Calculated properties

When CoTa2O6 in P42/mnm (uniaxial strain ε = +0.75% along [100]) is calculated with MACE-MPA-0 (machine-learned potential), the E(ε) − E(0) is 0.261 meV per atom and the uniaxial stress (+ tensile, − compressive) is 0.955 GPa.

When Ba3SnTi2O9 in P4/mmm (+1% (100) biaxial strain, out-of-plane dimension fixed) is calculated with rigid-ion Morse (force field), the E(ε) − E(0) is 2.887 meV per atom and the average in-plane stress (tensile positive) is 3.399 GPa.